Calculated properties

Ca9La2O9 (I4/mmm) by r²SCAN => total magnetic moment per atom 0.00 μB/atom
NiO6Y3 (Pbam) by r2SCAN+U => total magnetic moment per atom 0.00 μB/atom
MoNTa2 (P4/nmm) by r²SCAN => total magnetic moment per atom 0.00 μB/atom
Ca2N2Ni (I4/mmm) by r²SCAN => total magnetic moment per atom 0.00 μB/atom
Pd5Bi (C2/m) by r²SCAN => total magnetic moment per atom 0.00 μB/atom
BiFrPo2 (R-3m) by r2SCAN+rVV10 => total magnetic moment per atom 0.00 μB/atom
PaFe2 (Fd-3m) by r²SCAN => total magnetic moment per atom 0.95 μB/atom
GeNi5Ti (I4/mmm) by r²SCAN (remark: the magnetic order is undecided) => total magnetic moment per atom 0.01 μB/atom